{"formula": "chalcopyrite AgGaTe₂", "case": "antisite Te on the Ga sublattice (Te(Ga))", "xc": "HSE06", "charge-state transition level (+/0) referenced to the VBM [eV]": 0.55, "charge-state transition level (+/0) under the CBM [eV]": 0.73, "charge-state transition level (0/-) referenced to the VBM [eV]": 0.65, "charge-state transition level (0/-) under the CBM [eV]": 0.63}
{"formula": "Na₂CaUF₈", "sg": "I4̄m2, No. 119", "case": "neutral vacant F site (Va(F)), fluorine-rich environment", "xc": "r2SCAN+U", "ΔM_tot [μB]": 1}
{"formula": "TiTeSe₄", "sg": "C2/m, No. 12", "xc": "r2SCAN+rVV10", "E_above_hull [meV/atom]": 32, "cohesive energy [eV atom⁻¹]": 3.66, "calculated density [g/cm3]": 5.31, "formation energy with SOC [eV atom⁻¹]": -0.620}
{"formula": "SrCuScSe₃", "sg": "P2₁/m, No. 11", "case": "H interstitial defect (Hᵢ)", "xc": "r2SCAN with HSE06 band edges", "charge-state transition level (+/-) referenced to the VBM [eV]": 0.93, "charge-state transition level (+/-) under the CBM [eV]": 0.37}
{"formula": "ordered W₀.₅Mo₀.₅Se₂", "sg": "Cmm2, No. 35", "case": "vacant W site (Va(W)), at the defect's most favorable μ limit", "xc": "r2SCAN+rVV10 with HSE06 band edges", "formation energy E_f of the defect with charge -4 for a Fermi level at the top of the valence band [eV]": 7.92}
{"formula": "Ba6Ru3O14", "sg": "P3", "case": "(01-11) surface, ending in Ba over O", "xc": "r2SCAN", "E_vac − E_F [eV]": 1.9}
{"formula": "Y₂Mo₃O₁₂", "sg": "Pba2, No. 32", "case": "N substituting for O (N(O)), 4c site (0.01, 0.37, 0.43)", "xc": "HSE06", "charge-state transition level (+/0) referenced to the VBM [eV]": 0.86, "charge-state transition level (+/0) under the CBM [eV]": 4.17, "charge-state transition level (0/-) referenced to the VBM [eV]": 2.32, "charge-state transition level (0/-) under the CBM [eV]": 2.72}
{"formula": "beta-Ga2O3", "sg": "C2/m", "case": "C on O's site next to Fe on Ga's site", "xc": "HSE06", "remark": "the host may rearrange around C_O–Fe_Ga(+5); C_O–Fe_Ga(+5) may not be converged", "charge-state transition level (5+/3+) referenced to the VBM [eV]": 1.87, "charge-state transition level (5+/3+) under the CBM [eV]": 2.31}
{"formula": "Fe3Ge", "sg": "Fm-3m", "case": "(111) surface, ending in Fe over Fe and Fe", "xc": "r2SCAN", "E_vac − E_F [eV]": 3.8}
{"formula": "Ge", "case": "substitutional In next to substitutional N (In(Ge)–N(Ge))", "xc": "HSE06", "binding energy of the complex (energy cost of separating the pair) for E_F at the VBM [eV]": 1.32, "binding energy of the complex (energy cost of separating the pair) for E_F at midgap [eV]": 1.25, "binding energy of the complex (energy cost of separating the pair) for E_F at the CBM [eV]": 0.61, "binding energy of the complex (energy cost of separating the pair) for neutral pair from neutral constituents [eV]": 1.63}
{"formula": "RbZn₂(HPO₄)(PO₄)", "sg": "P1̄, No. 2", "case": "C substituting for O (C(O)), 2i site at (0.43, 0.7, 0.55)", "xc": "r2SCAN with HSE06 band edges", "charge-state transition level (2+/+) referenced to the VBM [eV]": 0.96, "charge-state transition level (2+/+) under the CBM [eV]": 5.00, "charge-state transition level (+/0) referenced to the VBM [eV]": 3.22, "charge-state transition level (+/0) under the CBM [eV]": 2.74, "charge-state transition level (0/-) referenced to the VBM [eV]": 3.77, "charge-state transition level (0/-) under the CBM [eV]": 2.19}
{"formula": "Nb₂AsS₁₀", "sg": "P2₁2₁2, No. 18", "xc": "r2SCAN+rVV10", "closest S–S contact distance [Å]": 2.03, "first-neighbor distance r(As–S) [Å]": 2.14, "first-neighbor distance r(Nb–S) [Å]": 2.48}
{"formula": "DyMnB₄", "sg": "Pbam, No. 55", "case": "(110) facet, DyB-terminated, with B beneath", "xc": "r2SCAN", "surface energy [J m⁻²]": 2.9}
{"formula": "BaAgSeF", "sg": "P4/nmm", "case": "F on Se's site", "xc": "r2SCAN with HSE06 band edges", "remark": "further charges may be stable", "emission linewidth at 300 K for electron capture by the 0 charge state [eV]": 0.40}
{"formula": "Y(CN₂)F", "sg": "P2₁/m, No. 11", "case": "H interstitial defect (Hᵢ)", "xc": "DD-RSH-CAM", "charge-state transition level (+/-) referenced to the VBM [eV]": 3.55, "charge-state transition level (+/-) under the CBM [eV]": 2.19}
{"formula": "Si3N4", "case": "O migration by the interstitial mechanism, β-phase, charge -2", "xc": "RPA+ on HSE06's orbitals", "remark": "this method missed its lab check", "migration energy E_m parallel to [0 0 1] [eV]": 0.52}
{"formula": "Mn3Nb6O11", "sg": "P-3m1", "case": "(10-10) surface, ending in half a plane of O over MnO", "xc": "r2SCAN+U", "calculated surface gap [eV]": 0.59}
{"formula": "La₃YO₆", "sg": "Ia3̄, No. 206", "case": "(111) facet, terminated by 3 O, with 3 O and 3 O beneath", "xc": "r2SCAN", "surface energy [J m⁻²]": 0.8}
{"formula": "4H-SiC", "case": "F substituting for C next to Ge substituting for Si (F(C)–Ge(Si))", "xc": "HSE06", "charge-state transition level (3+/+) referenced to the VBM [eV]": 0.92, "charge-state transition level (3+/+) under the CBM [eV]": 2.22, "charge-state transition level (+/0) referenced to the VBM [eV]": 2.87, "charge-state transition level (+/0) under the CBM [eV]": 0.27, "charge-state transition level (0/-) referenced to the VBM [eV]": 2.99, "charge-state transition level (0/-) under the CBM [eV]": 0.15}
{"formula": "zinc-blende ZnS", "sg": "F4̄3m, No. 216", "case": "Fe substituting for Zn (Fe(Zn))", "xc": "r2SCAN with HSE06 band edges", "emission linewidth at 300 K for electron capture by the +1 charge state [eV]": 0.30}
{"formula": "BeCN2", "sg": "I-42d", "case": "Fe on Be's site, in equilibrium with the phases into which the crystal would decompose", "xc": "r2SCAN with HSE06 band edges", "ΔH_f (E_F = E_VBM + E_g/2) [eV]": 1.02}
{"formula": "CdIn₄Sb₄S", "sg": "R3m, No. 160", "case": "(101̄1) facet, In-terminated, with S beneath and, on the other side, Sb-terminated, with In and Sb beneath", "xc": "r2SCAN+rVV10", "mean surface energy γ [J m⁻²]": 0.63, "mean tensile surface stress averaged over in-plane directions [N/m]": 0.4}
{"formula": "Pb₆B₁₀O₂₁", "sg": "P1̄, No. 2", "case": "vacant O site (Va(O)), 2i site at (0.35, 0.42, 0.2)", "xc": "r2SCAN with HSE06 band edges", "remark": "further charges may be stable", "charge-state transition level (2+/0) referenced to the VBM [eV]": 3.05, "charge-state transition level (2+/0) under the CBM [eV]": 1.31}
{"formula": "CaPdF₄", "sg": "I4/mcm, No. 140", "case": "(100) facet, terminated by 2 F, with CaPd beneath, from the bulk band edges", "xc": "r2SCAN", "conduction band minimum below the vacuum level [eV]": 5.5}